Relaxed structures from a DFT study of the gas-phase protolysis Ti(CH3)Cl3 + (CH3)3CNH2 → Ti((CH3)3CNH)(CH3)Cl2 + HCl

They can include metastable forms and fragments. Learned potentials proposed many of the starting structures.

A free molecule (5 C, 2 Cl, 13 H, 1 N and 1 Ti atoms, singlet), relaxed in ωB97X-D3(BJ):
22
pbc="F F F"
Ti -1.482 -1.301 -0.809
C -1.735 -2.22 0.999
H -0.762 -2.407 1.481
H -2.365 -1.605 1.659
H -2.234 -3.184 0.8
C 1.346 -0.306 0.647
H 2.369 0.014 0.895
H 1.419 -1.21 0.023
H 0.828 -0.563 1.583
C 0.606 0.815 -0.089
C 0.468 2.037 0.827
H -0.065 2.855 0.313
H -0.092 1.777 1.738
H 1.459 2.415 1.122
C 1.354 1.188 -1.376
H 2.365 1.561 -1.149
H 1.444 0.308 -2.032
H 0.813 1.974 -1.927
N -0.745 0.34 -0.441
H -1.37 1.111 -0.667
Cl -0.121 -2.608 -1.96
Cl -3.5 -0.99 -1.636

The reactants' complex (5 C, 3 Cl, 14 H, 1 N and 1 Ti atoms, singlet), relaxed in ωB97X-D3(BJ):
24
pbc="F F F"
Ti -0.402 -0.691 -1.72
C -1.246 -0.587 -3.582
H -1.741 0.394 -3.67
H -1.984 -1.395 -3.678
H -0.448 -0.678 -4.332
Cl 1.249 0.686 -2.465
Cl -2.479 -1.079 -0.876
Cl 0.573 -2.647 -1.603
C 1.837 0.089 0.91
H 2.307 0.976 0.459
H 1.953 -0.749 0.208
H 2.383 -0.161 1.832
C 0.367 0.344 1.245
C 0.241 1.5 2.245
H -0.816 1.704 2.482
H 0.756 1.251 3.185
H 0.693 2.421 1.844
C -0.287 -0.919 1.808
H -1.358 -0.764 2.007
H 0.205 -1.193 2.754
H -0.191 -1.768 1.116
N -0.353 0.737 -0.016
H 0.065 1.594 -0.371
H -1.323 0.937 0.216
